DFT results

## CCrMn2 (110) surface [Cmcm], 12.6 Å slab
DFT-r2SCAN results
remark: doubtful
work function Φ: 3.91 eV

## Ga3Mg3Pd2Rh [P-62m], Sn substituting for Mg, 1 out of 9
r2SCAN+SOC results
D(E) averaged from about 0.4 eV below to about 0.4 eV above E_F: 0.362 states/eV per atom

## Ti2Mo6Al [C2/m], (110) surface, 8.3 Å film
DFT-r2SCAN results
surface energy: 2.83 J m-2

## Y8CGe3Te4 [R-3m], neutral Te vacancy (site 2 of 2), 32-atom cell
DFT-PBEsol results
remark: doubtful: the moment doesn't fit the electron count, so bands are partly filled on this k-mesh
calculated electronic gap between occupied and empty levels: 0.000 eV

## Sr2FeRuO6 [Fm-3m]
DFT-PBEsol results
remark: doubtful
Debye temperature derived from elastic moduli: 536.0 K

## Co2ScTi (110) surface [P4/mmm], 4.2 Å slab
DFT (LDA) results
calculated bandgap energy: 0.00 eV

## Ba2Ge3O14SiZn4 [Pm]
DFT-PBEsol results
mixing energy relative to BaZn2Si2O7 and BaZn2Ge2O7 in the Cmcm structure: 1.195 meV/atom

## In2NiY6 [P-62m], Ta substituting for Y (14-fold site), 1 out of 18
rev-vdW-DF2 results
D(E) averaged from about 0.4 eV below to about 0.4 eV above E_F: 1.260 states/eV per atom

## In2Te [P-3m1], neutral In interstitial, 54-atom cell
r2SCAN+SOC results
remark: doubtful
D(E) averaged from about 0.4 eV below to about 0.4 eV above E_F: 0.299 states/eV per atom

## B2Mn2Zr (100) surface [I4/mmm], 6.7 Å slab
HISS results
remark: doubtful: it includes the strain energy of another functional's geometry
surface energy: 1.73 J m-2

## PdCuZnAl [P4mm], neutral Zn vacancy, 32-atom cell, from the pure elements
DFT-PBEsol results
defect formation enthalpy ΔH_f: 1.36 eV

## NiPt2Ta (100) surface [Pmmn], 11.0 Å slab
DFT-HSE06 results
calculated bandgap energy: 0.00 eV